Relaxed structures from a DFT study of these cases:
- HfCl4 adsorbed on bare cubic TaN(100), distorted
- the reaction HfCl4 → HfCl3* + Cl* on bare cubic TaN(100), distorted

They can include metastable forms and reference structures, such as a clean host or a free molecule. Learned potentials proposed many of the starting structures, and made any amorphous part.

A slab (Cl4HfN48Ta48), relaxed in r2SCAN+rVV10 with the first 32 atoms held:
101
Lattice="12.4087 0 0 0 12.4087 0 0 0 22.5" pbc="T T F"
N 0 0 6
N 3.102 0 6
N 6.204 0 6
N 9.306 0 6
Ta 1.551 1.551 6
Ta 4.653 1.551 6
Ta 7.755 1.551 6
Ta 10.858 1.551 6
N 0 3.102 6
N 3.102 3.102 6
N 6.204 3.102 6
N 9.306 3.102 6
Ta 1.551 4.653 6
Ta 4.653 4.653 6
Ta 7.755 4.653 6
Ta 10.858 4.653 6
N 0 6.204 6
N 3.102 6.204 6
N 6.204 6.204 6
N 9.306 6.204 6
Ta 1.551 7.755 6
Ta 4.653 7.755 6
Ta 7.755 7.755 6
Ta 10.858 7.755 6
N 0 9.306 6
N 3.102 9.306 6
N 6.204 9.306 6
N 9.306 9.306 6
Ta 1.551 10.858 6
Ta 4.653 10.858 6
Ta 7.755 10.858 6
Ta 10.858 10.858 6
Ta 9.161 0 8.136
N 4.695 1.344 8.066
N 10.87 1.38 8.126
N 1.59 1.718 8.098
N 7.773 1.729 8.14
Ta 9.464 3.096 8.103
N 1.602 4.457 8.105
N 7.774 4.484 8.139
N 4.574 4.821 8.102
N 10.847 4.83 8.139
Ta 9.154 6.205 8.112
N 4.574 7.587 8.102
N 10.847 7.579 8.139
N 7.773 7.925 8.139
N 1.602 7.952 8.105
Ta 9.463 9.313 8.103
N 1.59 10.691 8.098
N 7.774 10.679 8.139
N 10.87 11.028 8.126
N 4.694 11.064 8.067
Ta 0.165 0 8.194
Ta 2.952 0 8.182
Ta 3.303 3.055 8.187
Ta 6.06 3.091 8.222
Ta 12.323 3.106 8.219
Ta 0.144 6.204 8.167
Ta 2.872 6.204 8.152
Ta 6.281 6.204 8.212
Ta 6.059 9.318 8.223
Ta 12.323 9.302 8.219
Ta 3.303 9.353 8.187
Ta 6.409 -0.001 8.275
Ta 1.421 1.624 10.222
Ta 4.596 1.718 10.246
Ta 10.994 1.655 10.224
Ta 10.986 4.548 10.233
Ta 1.436 4.571 10.222
Ta 4.782 4.78 10.224
Ta 7.624 4.783 10.243
Ta 4.781 7.629 10.224
Ta 7.624 7.626 10.243
Ta 1.435 7.838 10.222
Ta 10.986 7.86 10.233
Ta 4.595 10.689 10.247
Ta 1.42 10.783 10.223
Ta 10.994 10.753 10.224
N 3.05 0 10.329
N 9.446 -0.001 10.321
N 9.345 3.123 10.318
N 9.345 9.284 10.319
N 5.996 -0.001 10.401
Ta 7.775 1.451 10.362
N 3.076 3.2 10.408
N 3.061 6.204 10.357
N 9.303 6.204 10.35
N 3.075 9.208 10.408
Ta 7.775 10.956 10.362
N 12.406 0 10.547
N 6.259 3.135 10.465
N 12.374 6.204 10.542
N 6.259 9.273 10.466
N 0.012 3.111 10.918
N 0.011 9.297 10.919
N 6.199 6.204 10.991
Hf 6.296 -0.001 12.449
Cl 4.523 1.736 12.822
Cl 4.523 10.672 12.823
Cl 8.025 1.712 12.867
Cl 8.025 10.696 12.868

A slab (Cl4HfN48Ta48), relaxed in r2SCAN+rVV10 with the first 32 atoms held:
101
Lattice="12.4087 0 0 0 12.4087 0 0 0 22.5" pbc="T T F"
N 0 0 6
N 3.102 0 6
N 6.204 0 6
N 9.306 0 6
Ta 1.551 1.551 6
Ta 4.653 1.551 6
Ta 7.755 1.551 6
Ta 10.858 1.551 6
N 0 3.102 6
N 3.102 3.102 6
N 6.204 3.102 6
N 9.306 3.102 6
Ta 1.551 4.653 6
Ta 4.653 4.653 6
Ta 7.755 4.653 6
Ta 10.858 4.653 6
N 0 6.204 6
N 3.102 6.204 6
N 6.204 6.204 6
N 9.306 6.204 6
Ta 1.551 7.755 6
Ta 4.653 7.755 6
Ta 7.755 7.755 6
Ta 10.858 7.755 6
N 0 9.306 6
N 3.102 9.306 6
N 6.204 9.306 6
N 9.306 9.306 6
Ta 1.551 10.858 6
Ta 4.653 10.858 6
Ta 7.755 10.858 6
Ta 10.858 10.858 6
N 7.799 4.575 8.031
Ta 9.143 0.005 8.102
N 4.601 1.39 8.112
N 10.84 1.373 8.135
N 1.594 1.734 8.108
Ta 9.457 3.126 8.109
N 1.618 4.463 8.105
N 10.861 4.844 8.136
N 4.693 4.87 8.056
N 4.707 7.538 8.07
N 10.98 7.593 8.133
N 1.59 7.927 8.101
N 7.625 7.865 8.083
Ta 9.375 9.156 8.137
N 1.617 10.662 8.105
N 7.784 10.668 8.137
N 10.788 10.948 8.131
N 4.575 11.052 8.103
Ta 6.289 0.009 8.207
N 7.777 1.743 8.153
Ta 12.326 3.105 8.216
Ta 3.333 3.153 8.162
Ta 6.091 3.157 8.233
Ta 0.198 6.19 8.187
Ta 2.95 6.21 8.17
Ta 9.225 6.309 8.172
Ta 3.319 9.261 8.174
Ta 6.024 9.299 8.216
Ta 12.345 9.307 8.249
Ta 0.135 12.384 8.174
Ta 2.873 12.405 8.153
Ta 6.367 6.167 8.459
Ta 4.79 1.447 10.224
Ta 1.421 1.636 10.22
Ta 10.97 1.672 10.226
Ta 1.416 4.571 10.225
Ta 10.985 4.553 10.233
Ta 1.431 7.824 10.228
Ta 10.978 7.841 10.235
Ta 10.973 10.735 10.228
Ta 1.425 10.765 10.222
Ta 4.778 10.986 10.223
Ta 7.621 10.998 10.238
N 3.06 0.011 10.344
N 9.296 0.008 10.337
Ta 7.624 1.437 10.252
Ta 4.642 4.536 10.285
N 3.052 6.191 10.317
Ta 7.79 7.699 10.343
Ta 4.655 7.864 10.288
N 9.318 9.353 10.346
N 3.096 3.028 10.354
N 9.326 3.111 10.36
Ta 7.732 4.786 10.446
N 9.442 6.174 10.378
N 3.095 9.384 10.384
N 6.282 3.079 10.507
N 0.005 6.2 10.543
N 6.254 9.354 10.467
N 12.358 12.403 10.515
N 6.046 6.247 10.602
N 0.011 3.093 10.92
N 0.01 9.3 10.907
N 6.195 0.006 10.974
Cl 4.479 4.4 12.807
Hf 6.456 5.956 12.764
Cl 4.597 7.844 12.804
Cl 8.018 7.888 12.845
Cl 7.411 4.92 14.64

A slab (Cl4HfN48Ta48), relaxed in r2SCAN+rVV10 with the first 32 atoms held:
101
Lattice="12.4087 0 0 0 12.4087 0 0 0 22.5" pbc="T T F"
N 0 0 6
N 3.102 0 6
N 6.204 0 6
N 9.306 0 6
Ta 1.551 1.551 6
Ta 4.653 1.551 6
Ta 7.755 1.551 6
Ta 10.858 1.551 6
N 0 3.102 6
N 3.102 3.102 6
N 6.204 3.102 6
N 9.306 3.102 6
Ta 1.551 4.653 6
Ta 4.653 4.653 6
Ta 7.755 4.653 6
Ta 10.858 4.653 6
N 0 6.204 6
N 3.102 6.204 6
N 6.204 6.204 6
N 9.306 6.204 6
Ta 1.551 7.755 6
Ta 4.653 7.755 6
Ta 7.755 7.755 6
Ta 10.858 7.755 6
N 0 9.306 6
N 3.102 9.306 6
N 6.204 9.306 6
N 9.306 9.306 6
Ta 1.551 10.858 6
Ta 4.653 10.858 6
Ta 7.755 10.858 6
Ta 10.858 10.858 6
Ta 6.361 0.026 8.148
N 10.884 1.348 8.129
N 1.462 1.654 8.051
N 7.753 1.756 8.104
Ta 6.01 3.048 8.13
Ta 12.244 3.112 8.134
N 7.747 4.455 8.111
N 4.662 4.776 8.122
N 10.883 4.856 8.115
Ta 0.209 6.198 8.145
Ta 6.403 6.181 8.12
N 4.701 7.542 8.116
N 10.913 7.621 8.128
N 1.508 7.936 8.095
N 7.708 7.915 8.107
Ta 6.027 9.302 8.123
N 1.627 10.686 8.102
N 7.72 10.697 8.105
N 4.657 11.039 8.133
N 10.763 11.023 8.131
Ta 0.111 12.281 8.108
Ta 2.988 0.043 8.245
Ta 9.148 0.01 8.226
N 4.643 1.385 8.21
Ta 9.445 3.103 8.235
N 1.521 4.486 8.201
Ta 2.958 6.177 8.166
Ta 9.196 6.216 8.21
Ta 3.221 9.28 8.232
Ta 9.387 9.301 8.23
Ta 12.279 9.384 8.161
Ta 3.157 3.077 8.341
Ta 1.504 1.459 10.235
Ta 7.793 1.531 10.195
Ta 10.704 1.596 10.222
Ta 10.793 4.568 10.204
Ta 7.881 4.703 10.194
Ta 1.656 7.789 10.199
Ta 7.897 7.813 10.216
Ta 10.764 7.85 10.236
Ta 4.575 7.867 10.215
Ta 1.632 10.724 10.22
Ta 4.541 10.754 10.236
Ta 7.868 10.813 10.224
Ta 10.769 10.766 10.24
N 6.205 -0.001 10.312
N 6.255 3.1 10.304
Ta 4.669 4.643 10.321
N 0.042 6.185 10.267
N 6.301 6.278 10.279
N 12.363 12.346 10.325
N 12.346 3.066 10.387
N 3.136 6.229 10.399
N 6.216 9.307 10.408
Ta 4.462 1.696 10.475
Ta 1.779 4.437 10.466
N 12.393 9.277 10.481
N 3.117 12.324 10.523
N 9.383 6.22 10.59
N 9.325 12.391 10.612
N 9.243 3.106 10.695
N 3.095 9.276 10.844
N 9.302 9.315 10.881
N 2.497 2.453 11.545
Cl 5.169 5.113 12.804
Cl 5.123 1.52 12.918
Cl 1.517 5.033 12.913
Hf 3.431 3.386 12.994
Cl 2.878 2.832 15.235

A slab (Cl4HfN48Ta48), relaxed in r2SCAN+rVV10 with the first 32 atoms held:
101
Lattice="12.4087 0 0 0 12.4087 0 0 0 22.5" pbc="T T F"
N 0 0 6
N 3.102 0 6
N 6.204 0 6
N 9.306 0 6
Ta 1.551 1.551 6
Ta 4.653 1.551 6
Ta 7.755 1.551 6
Ta 10.858 1.551 6
N 0 3.102 6
N 3.102 3.102 6
N 6.204 3.102 6
N 9.306 3.102 6
Ta 1.551 4.653 6
Ta 4.653 4.653 6
Ta 7.755 4.653 6
Ta 10.858 4.653 6
N 0 6.204 6
N 3.102 6.204 6
N 6.204 6.204 6
N 9.306 6.204 6
Ta 1.551 7.755 6
Ta 4.653 7.755 6
Ta 7.755 7.755 6
Ta 10.858 7.755 6
N 0 9.306 6
N 3.102 9.306 6
N 6.204 9.306 6
N 9.306 9.306 6
Ta 1.551 10.858 6
Ta 4.653 10.858 6
Ta 7.755 10.858 6
Ta 10.858 10.858 6
Ta 9.15 0 8.111
N 4.57 1.381 8.103
N 10.842 1.378 8.139
N 1.6 1.748 8.106
N 7.775 1.722 8.14
Ta 9.462 3.116 8.104
N 1.588 4.485 8.099
N 7.765 4.478 8.136
N 10.874 4.826 8.128
N 4.696 4.86 8.065
Ta 9.163 6.203 8.138
N 4.695 7.548 8.065
N 10.873 7.583 8.128
N 1.591 7.923 8.099
N 7.768 7.93 8.137
Ta 9.463 9.295 8.103
N 1.601 10.662 8.106
N 7.775 10.686 8.14
N 4.571 11.028 8.103
N 10.843 11.032 8.139
Ta 0.141 0.001 8.167
Ta 2.87 0.001 8.152
Ta 6.28 0 8.209
Ta 3.301 3.149 8.187
Ta 6.057 3.112 8.221
Ta 12.322 3.099 8.22
Ta 0.167 6.205 8.194
Ta 2.952 6.203 8.181
Ta 3.302 9.26 8.186
Ta 6.058 9.296 8.221
Ta 12.323 9.31 8.218
Ta 6.408 6.205 8.29
Ta 4.779 1.424 10.224
Ta 7.62 1.422 10.243
Ta 1.433 1.632 10.222
Ta 10.983 1.659 10.232
Ta 4.592 4.484 10.245
Ta 1.421 4.581 10.223
Ta 10.994 4.552 10.225
Ta 1.42 7.829 10.223
Ta 4.593 7.926 10.245
Ta 10.994 7.858 10.225
Ta 10.984 10.75 10.233
Ta 1.433 10.777 10.222
Ta 4.779 10.985 10.224
Ta 7.62 10.988 10.243
N 9.299 0 10.348
N 9.343 3.081 10.319
N 3.052 6.205 10.33
N 9.45 6.205 10.326
N 9.344 9.328 10.319
N 3.057 0 10.358
N 3.074 3.003 10.408
Ta 7.779 4.752 10.361
N 5.997 6.205 10.41
Ta 7.78 7.658 10.361
N 3.074 9.406 10.407
N 12.369 0 10.539
N 6.257 3.07 10.464
N 6.258 9.339 10.465
N 12.407 6.205 10.551
N 0.011 3.094 10.918
N 0.011 9.316 10.92
N 6.196 0 10.994
Hf 6.292 6.205 12.451
Cl 4.52 4.469 12.823
Cl 4.522 7.943 12.823
Cl 8.023 4.494 12.868
Cl 8.023 7.916 12.868

A slab (Cl4HfN48Ta48), relaxed in r2SCAN+rVV10 with the first 32 atoms held:
101
Lattice="12.4087 0 0 0 12.4087 0 0 0 22.5" pbc="T T F"
N 0 0 6
N 3.102 0 6
N 6.204 0 6
N 9.306 0 6
Ta 1.551 1.551 6
Ta 4.653 1.551 6
Ta 7.755 1.551 6
Ta 10.858 1.551 6
N 0 3.102 6
N 3.102 3.102 6
N 6.204 3.102 6
N 9.306 3.102 6
Ta 1.551 4.653 6
Ta 4.653 4.653 6
Ta 7.755 4.653 6
Ta 10.858 4.653 6
N 0 6.204 6
N 3.102 6.204 6
N 6.204 6.204 6
N 9.306 6.204 6
Ta 1.551 7.755 6
Ta 4.653 7.755 6
Ta 7.755 7.755 6
Ta 10.858 7.755 6
N 0 9.306 6
N 3.102 9.306 6
N 6.204 9.306 6
N 9.306 9.306 6
Ta 1.551 10.858 6
Ta 4.653 10.858 6
Ta 7.755 10.858 6
Ta 10.858 10.858 6
N 4.638 1.355 8.117
N 10.863 1.357 8.13
N 1.617 1.724 8.106
N 7.818 1.718 8.135
Ta 9.508 3.101 8.098
N 1.616 4.481 8.106
N 7.815 4.482 8.135
N 4.64 4.848 8.117
N 10.864 4.845 8.132
Ta 9.174 6.26 8.143
N 4.658 7.555 8.099
N 10.87 7.61 8.106
N 7.731 7.94 8.108
N 1.559 7.964 8.081
Ta 3.296 9.308 8.138
N 1.559 10.648 8.082
N 7.726 10.672 8.107
N 10.877 11.004 8.106
N 4.661 11.06 8.098
Ta 9.178 12.346 8.144
Ta 3.303 3.103 8.151
Ta 6.092 3.101 8.212
Ta 12.333 3.101 8.217
Ta 0.164 6.22 8.181
Ta 2.92 6.224 8.153
Ta 6.356 6.206 8.241
Ta 6.051 9.306 8.224
Ta 0.166 12.393 8.179
Ta 2.92 12.389 8.152
Ta 6.357 12.406 8.241
Ta 9.442 9.309 8.302
Ta 12.242 9.306 8.261
Ta 7.664 1.493 10.218
Ta 4.71 1.582 10.203
Ta 1.455 1.661 10.222
Ta 10.996 1.678 10.234
Ta 1.457 4.537 10.223
Ta 10.999 4.526 10.235
Ta 4.708 4.616 10.202
Ta 7.666 4.707 10.218
Ta 1.541 7.704 10.171
Ta 4.698 7.764 10.193
Ta 4.695 10.838 10.191
Ta 1.538 10.897 10.171
N 9.338 0.051 10.339
N 9.336 6.153 10.338
Ta 7.617 7.585 10.29
Ta 7.621 11.027 10.29
N 3.078 0.037 10.397
N 9.331 3.102 10.361
N 3.078 6.162 10.402
Ta 10.959 7.811 10.352
N 3.148 9.302 10.449
N 9.176 9.306 10.412
Ta 10.958 10.802 10.35
N 0.025 0.035 10.455
N 3.128 3.099 10.475
N 0.025 6.166 10.457
N 0.175 9.303 10.537
N 6.214 9.305 10.481
N 6.071 0.058 10.614
N 6.244 3.1 10.611
N 6.073 6.138 10.621
N 0.024 3.1 10.955
Hf 9.4 9.302 12.452
Cl 7.67 7.562 12.888
Cl 11.106 7.586 12.893
Cl 7.672 11.048 12.885
Cl 11.102 11.022 12.891

A slab (Cl4HfN48Ta48), relaxed in r2SCAN+rVV10 with the first 32 atoms held:
101
Lattice="12.4087 0 0 0 12.4087 0 0 0 22.5" pbc="T T F"
N 0 0 6
N 3.102 0 6
N 6.204 0 6
N 9.306 0 6
Ta 1.551 1.551 6
Ta 4.653 1.551 6
Ta 7.755 1.551 6
Ta 10.858 1.551 6
N 0 3.102 6
N 3.102 3.102 6
N 6.204 3.102 6
N 9.306 3.102 6
Ta 1.551 4.653 6
Ta 4.653 4.653 6
Ta 7.755 4.653 6
Ta 10.858 4.653 6
N 0 6.204 6
N 3.102 6.204 6
N 6.204 6.204 6
N 9.306 6.204 6
Ta 1.551 7.755 6
Ta 4.653 7.755 6
Ta 7.755 7.755 6
Ta 10.858 7.755 6
N 0 9.306 6
N 3.102 9.306 6
N 6.204 9.306 6
N 9.306 9.306 6
Ta 1.551 10.858 6
Ta 4.653 10.858 6
Ta 7.755 10.858 6
Ta 10.858 10.858 6
Ta 9.155 0.018 8.105
N 4.586 1.381 8.101
N 10.853 1.374 8.136
N 1.592 1.736 8.101
Ta 3.291 3.128 8.147
Ta 9.453 3.093 8.114
N 1.57 4.466 8.115
N 7.765 4.484 8.131
N 10.836 4.821 8.142
N 4.668 4.855 8.098
Ta 2.914 6.164 8.142
Ta 9.142 6.22 8.11
N 4.634 7.546 8.116
N 10.858 7.584 8.108
N 1.611 7.913 8.1
N 7.749 7.937 8.129
Ta 9.452 9.297 8.13
N 1.595 10.662 8.115
N 7.76 10.701 8.13
N 4.597 11.047 8.096
Ta 2.871 12.404 8.147
Ta 6.279 0.017 8.221
N 7.755 1.731 8.157
Ta 6.055 3.102 8.219
Ta 12.314 3.101 8.234
Ta 0.141 6.2 8.196
Ta 3.313 9.295 8.161
Ta 6.058 9.296 8.211
Ta 12.34 9.313 8.24
N 10.844 11.015 8.159
Ta 0.145 12.389 8.217
Ta 6.352 6.231 8.283
Ta 4.776 1.499 10.221
Ta 7.622 1.457 10.25
Ta 1.437 1.647 10.222
Ta 10.977 1.67 10.236
Ta 10.983 4.544 10.242
Ta 1.424 4.572 10.23
Ta 4.708 4.618 10.196
Ta 7.659 4.767 10.223
Ta 1.442 7.77 10.217
Ta 4.743 7.786 10.211
Ta 10.943 7.799 10.2
Ta 4.769 10.956 10.212
Ta 7.611 10.995 10.233
N 3.081 0.014 10.299
N 9.288 0.009 10.309
N 3.057 6.211 10.331
N 9.344 6.183 10.301
N 9.294 9.313 10.306
Ta 1.439 10.765 10.302
Ta 10.949 10.754 10.31
N 3.132 3.088 10.419
N 9.308 3.102 10.359
Ta 7.678 7.675 10.389
N 3.144 9.309 10.379
N 12.374 0.036 10.503
N 6.23 9.342 10.514
N 6.247 3.115 10.589
N 6.079 6.177 10.644
N 12.381 6.177 10.574
N 6.164 0.017 10.922
N 0.01 3.094 10.926
N 12.36 9.108 11.169
Cl 7.933 7.665 12.778
Cl 1.888 11.085 12.928
Cl 10.511 11.038 12.957
Hf 0.011 9.615 13.061
Cl 0.014 7.788 14.502

A slab (Cl4HfN48Ta48), relaxed in r2SCAN+rVV10 with the first 32 atoms held:
101
Lattice="12.4087 0 0 0 12.4087 0 0 0 22.5" pbc="T T F"
N 0 0 6
N 3.102 0 6
N 6.204 0 6
N 9.306 0 6
Ta 1.551 1.551 6
Ta 4.653 1.551 6
Ta 7.755 1.551 6
Ta 10.858 1.551 6
N 0 3.102 6
N 3.102 3.102 6
N 6.204 3.102 6
N 9.306 3.102 6
Ta 1.551 4.653 6
Ta 4.653 4.653 6
Ta 7.755 4.653 6
Ta 10.858 4.653 6
N 0 6.204 6
N 3.102 6.204 6
N 6.204 6.204 6
N 9.306 6.204 6
Ta 1.551 7.755 6
Ta 4.653 7.755 6
Ta 7.755 7.755 6
Ta 10.858 7.755 6
N 0 9.306 6
N 3.102 9.306 6
N 6.204 9.306 6
N 9.306 9.306 6
Ta 1.551 10.858 6
Ta 4.653 10.858 6
Ta 7.755 10.858 6
Ta 10.858 10.858 6
N 10.863 7.602 8.043
N 4.611 1.377 8.095
N 10.853 1.364 8.138
N 1.602 1.732 8.101
N 7.754 1.705 8.148
Ta 9.449 3.064 8.114
N 1.593 4.476 8.107
N 7.772 4.472 8.132
N 10.814 4.806 8.124
N 4.653 4.851 8.096
Ta 9.123 6.209 8.084
N 4.644 7.547 8.101
N 7.728 7.934 8.124
Ta 3.284 9.298 8.149
N 1.572 10.667 8.121
N 7.741 10.689 8.124
N 4.612 11.047 8.093
Ta 2.879 12.401 8.123
Ta 9.179 12.384 8.124
Ta 6.288 0.004 8.235
Ta 3.301 3.115 8.15
Ta 6.052 3.106 8.22
Ta 12.319 3.092 8.225
Ta 0.158 6.212 8.17
Ta 2.895 6.206 8.153
N 1.593 7.908 8.191
Ta 6.044 9.298 8.216
Ta 9.447 9.302 8.155
N 10.863 10.984 8.19
Ta 0.145 12.381 8.179
Ta 6.35 6.22 8.28
Ta 12.365 9.31 8.363
Ta 4.8 1.508 10.219
Ta 7.667 1.464 10.236
Ta 1.455 1.686 10.215
Ta 10.997 1.652 10.237
Ta 1.418 4.548 10.212
Ta 10.984 4.492 10.232
Ta 4.702 4.611 10.193
Ta 7.647 4.755 10.219
Ta 10.733 7.719 10.193
Ta 4.7 7.787 10.196
Ta 4.797 10.941 10.211
Ta 7.667 10.976 10.224
N 3.143 0.082 10.252
N 9.289 6.126 10.308
N 3.043 6.213 10.282
N 3.182 9.327 10.345
N 9.235 9.341 10.333
N 9.321 12.406 10.335
N 12.402 0.058 10.425
N 3.143 3.093 10.43
N 9.305 3.088 10.363
N 12.37 6.147 10.448
Ta 7.618 7.693 10.392
Ta 1.308 7.898 10.449
Ta 1.573 10.857 10.37
N 6.221 9.34 10.523
Ta 11.036 10.686 10.464
N 6.258 3.114 10.596
N 6.056 6.165 10.629
N 6.195 0.018 10.866
N 0.006 3.09 10.958
N 11.758 8.695 11.486
Hf 0.409 9.708 12.749
Cl 7.856 7.614 12.773
Cl 2.171 11.432 12.86
Cl 1.855 7.707 12.993
Cl 10.831 11.174 13.012
